Computed values

1. K3RbAuBr2Cl (space group Pm): PBEsol bulk modulus K 15 GPa
2. FePt2Ni(100) (space group I-4m2, tetragonal), 3.7 Å thick layer: LDA density of states N(E) averaged over approximately EF ± 0.2 eV 1.288 states/eV per atom, maximum atom-resolved spin moment 3.108 μB
3. La6Al2O (space group Fm-3m, cubic): HSE06 density of states N(E) averaged over approximately EF ± 0.4 eV 0.723 states/eV per atom
4. ordered AlP0.25As0.75 (space group P3m1, trigonal): r2SCAN volume per atom 22.3 A^3/atom
5. HgZn2S3 (space group P2_1, monoclinic), point defect Li_{Hg}, 1 of 4 replaced: r2SCAN+D4 ΔE_sub -1.27 eV
6. Sn2Te3 (space group R-3m), neutral Te vacancy (3-fold site), 35-atom cell: r2SCAN+rVV10 mean outward NN displacement Δr around the defect 0.023 angstrom, maximum displacement of a host atom from its unrelaxed position 0.136 angstrom
7. PdNiGe(10-10) (space group P-62m, hexagonal), 10.8 Å thick layer: HSE06 density of states N(E) averaged over approximately EF ± 0.2 eV 0.261 states/eV per atom
8. Mg13Mn (space group C2/m, monoclinic): PBEsol (remark: not the ground state; without LO-TO splitting) maximum zone-center phonon frequency (no LO-TO splitting) 285 cm^-1
9. Cu2AlBS4(100) (space group I-4, tetragonal), 10.1 Å thick layer: HSE06 ionization potential (IP) 6.25 eV
10. Co3In7 (space group Im-3m, cubic): r2SCAN density of states N(E) averaged over approximately EF ± 0.4 eV 0.544 states/eV per atom, spin polarisation near the Fermi level -58.52 %, maximum atom-resolved spin moment 1.316 μB
11. Ba3Hf3AsP5 (space group Cm): r2SCAN crystal density 6.541 g/cm3, average distance from each atom to its closest neighbor 2.799 angstrom, lattice parameter along the a axis 6.900 angstrom, b lattice parameter 11.95 angstrom, lattice constant c 7.604 angstrom, conventional unit-cell parameter β 107.6 deg
12. ZnSnSiO5 (space group C2/c, monoclinic): SG4 volume per atom 12.5 A^3/atom
13. LaNiCu2 (space group R3m), (11-20) surface, 6.2 Å film: r2SCAN+rVV10 workfunction 3.50 eV
14. Ta5Al3 (space group Cmmm, orthorhombic), point defect In_{Al} (next to 4 Al and 8 Ta), 1 of 12 replaced: PET-OMat-S (machine-learned potential) ΔE_sub 1.00 eV
15. Ga3AlP2Sb2(11-20) (space group R3m, rhombohedral), 4.1 Å thick layer: BEEF-vdW (remark: doubtful: it includes the strain energy of another functional's geometry) surface energy γ 0.41 J/m2
16. Sr5PtAg2 (space group P-1, triclinic), point defect Co_{Pt}, 1 of 4 replaced: SevenNet-l3i5 (machine-learned potential) ΔE_sub 2.99 eV